Calculated properties

[PBEsol on r2SCAN geometries] ruthenium metal (Ru) [P6_3/mmc, #194], Ga substituting for Ru at the (10-11) coherent twin boundary (remark: not checked against measurements): segregation energy (on the tighter site in the fault plane, negative if bound) = -0.497 eV
[DFT (r2SCAN)] aluminum nitride (AlN) [P6_3mc, #186], sulfur on the nitrogen site at the (10-10) inversion domain boundary (IDB*), net charge +1 e (remark: not checked against measurements): segregation energy (on the site nearest the fault plane, negative if bound) = 0.075 eV, segregation energy (on the lowest site near the fault, negative if bound) = -0.074 eV
[PBEsol on rescaled r2SCAN geometries (VASP)] silicon carbide (SiC) [P6_3mc, #186], S_C substitutional defect at a (0001) double Shockley SF (DSSF) with (6,2) stacking, 4H polytype, Zhdanov notation read towards the Si face, charge state 0 (remark: not checked against measurements; the charge may not stay on the guest; a lower structure may be missing): segregation energy (on the site nearest the fault plane, negative if bound, from the bulk's hexagonal site) = -1.202 eV
[PBEsol on rescaled r2SCAN geometries (VASP)] aluminum (Al) [Fm-3m, #225], Te substituting for Al at the (111) coherent twin boundary (remark: not checked against measurements): segregation energy (on the site nearest the fault plane, negative if bound) = -0.122 eV
[PBEsol on r2SCAN geometries] rhodium metal (Rh) [Fm-3m, #225], substitutional La on the Rh site at the (111) intrinsic stacking fault (remark: not checked against measurements): segregation energy (on the site nearest the fault plane, negative if bound) = -0.223 eV
[DFT (r2SCAN)] gallium(III) nitride (GaN) [P6_3mc, #186], Cu interstitial at the (10-10) IDB* inversion domain boundary, net charge +1 e (remark: not checked against measurements): segregation energy (on the lowest site in the fault, negative if bound) = -1.018 eV
[HSE06 on r2SCAN geometries] aluminium phosphide (AlP) [F-43m, #216], substitutional Fe on the Al site at the (111) intrinsic stacking fault, net charge 0 e (remark: not checked against measurements): segregation energy (on the site nearest the fault plane, negative if bound) = -0.002 eV, segregation energy (on the lowest site near the fault, negative if bound) = -0.012 eV
[r2SCAN (VASP)] germanium (Ge) [Fd-3m, #227], substitutional P on the Ge site at the (111) extrinsic stacking fault, net charge 0, dopant plus its carrier, as at high doping levels (remark: not checked against measurements): segregation energy (on the site nearest the fault plane, negative if bound) = -0.009 eV, segregation energy (on the lowest site near the fault, negative if bound) = -0.031 eV